Computed values

crystal & space group & system & theory & remark & ΔEf [eV] \\
\hline
Nb2CuSn & P4/mmm & neutral Nb vacancy, 32-atom cell, from the pure elements & PBEsol+SOC & doubtful: it includes the strain energy of another functional's geometry & 1.5 \\
Cu₆LaPd₆ & C2/m, monoclinic & neutral nitrogen interstitial (Nᵢ), 26-atom cell, μi = μi(pure element) & GGA-PBEsol & - & 1.3 \\
C₃Si₅ & P3m1, trigonal & neutral carbon on the silicon site (CSi) (site 5 of 5), supercell of 32 atoms, under silicon-rich conditions & rMS-RPBEl & doubtful: it includes the strain energy of another functional's geometry & 3.3 \\
NbNiSn & F4̄3m, cubic & neutral niobium self-interstitial (Nbᵢ), 24-atom cell, μi = μi(pure element) & DFT-LDA & - & 2.0 \\
ordered Cd₀.₇₅Hg₀.₂₅Se & Pm, monoclinic & neutral cadmium self-interstitial (Cdᵢ), -1.2% biaxial strain in the (100) plane (hexagonal {0001}), 32-atom supercell, referenced to the pure elements & GGA-PBEsol & doubtful: a label or description may not fit the structure that was computed & 0.6 \\
Al₂Hf₃O₁₂Sr₃ & R3, rhombohedral & neutral oxygen self-interstitial (Oᵢ), 40-atom cell, μi = μi(pure element) & MS-PBEl & doubtful: it includes the strain energy of another functional's geometry & 0.1 \\
Pd₁₄SnTi & P4/mmm, tetragonal & neutral titanium on the palladium site (TiPd) (site 3 of 5), 32-atom cell, μi = μi(pure element) & rev-vdW-DF2 & doubtful: it includes the strain energy of another functional's geometry & -2.5 \\
AlMo₂ & P3̄m1, trigonal & neutral molybdenum vacancy (VMo), supercell of 27 atoms, under aluminum-rich conditions & OFR2 & doubtful: it includes the strain energy of another functional's geometry & 2.0 \\
HfCrAl6 & P4/mmm & neutral Cr vacancy, 32-atom cell, from the pure elements & r2SCAN+rVV10 & - & 1.6 \\
Au₂RhY & I4̄m2, tetragonal & neutral xenon interstitial (Xeᵢ), 32-atom cell, μi = μi(pure element) & r²SCAN & doubtful: a label or description may not fit the structure that was computed & 7.8 \\
Sr2Ag4In3Al & P-4m2 & neutral Ag-on-In antisite (4-fold site), 30-atom cell, from the pure elements & OFR2 & doubtful: it includes the strain energy of another functional's geometry & 0.6 \\
Ga₃Rh₄SnSr₂ & P4̄m2, tetragonal & neutral tin on the rhodium site (SnRh) (site 1 of 3), 30-atom cell, μi = μi(pure element) & BLYP & doubtful: it includes the strain energy of another functional's geometry & 2.4 \\
AgCu5P & P4/mmm & neutral Cu vacancy (11-fold site), 28-atom cell, from the pure elements & r²SCAN & - & 0.5 \\
Cl₆In₂KY & R3, rhombohedral & neutral chlorine vacancy (VCl) (site 2 of 2), 30-atom cell, μi = μi(pure element) & r²SCAN & - & 3.9 \\
MgCd5STe5 & P3m1 & neutral Te vacancy (site 4 of 5), 36-atom cell, from the pure elements & MACE-MPA-0 (machine-learned potential) & - & 2.6 \\
ordered In₀.₅Al₀.₅S & Pnma, orthorhombic & neutral aluminum vacancy (VAl), 32-atom cell, μi = μi(pure element) & r2SCAN+rVV10 & - & 2.1 \\
Cd₆S₂Se₃Te & Pm, monoclinic & neutral sulfur on the selenium site (SSe) (site 3 of 3), 24-atom cell, μi = μi(pure element) & GGA-PBEsol & - & -0.1 \\
CHf₆N₅ & P2/m, monoclinic & neutral oxygen interstitial (Oᵢ), 24-atom cell, μi = μi(pure element) & r²SCAN & doubtful & -0.3 \\
La2Pt3AgSi4 & P-4m2 & neutral Si-on-Pt antisite (5-fold site), 40-atom cell, from the pure elements & MS1 & doubtful: it includes the strain energy of another functional's geometry & 2.2 \\
MoNbSe₄ & R3m, rhombohedral & neutral niobium self-interstitial (Nbᵢ), 24-atom cell, μi = μi(pure element) & r2SCAN+D3(BJ) & - & 0.3 \\
AsGa₃NP & P3m1, trigonal & neutral hydrogen interstitial (Hᵢ), 48-atom cell, μi = μi(pure element) & GGA-PBEsol & - & -0.3 \\
Sn3Si5C2Ge6 & P1 & neutral C vacancy (next to 4 Si), 32-atom cell, from the pure elements & HSE & doubtful: it includes the strain energy of another functional's geometry & 0.0 \\
Cu₃Ga₄InO₈ & Pmm2, orthorhombic & neutral copper vacancy (VCu) (site 1 of 3), 32-atom cell, μi = μi(pure element) & HSE & doubtful: it includes the strain energy of another functional's geometry & 1.3 \\
Al₇AsP₆ & Imm2, orthorhombic & neutral phosphorus vacancy (VP) (site 1 of 3), 28-atom cell, μi = μi(pure element) & SevenNet-0 (machine-learned potential) & - & 3.7 \\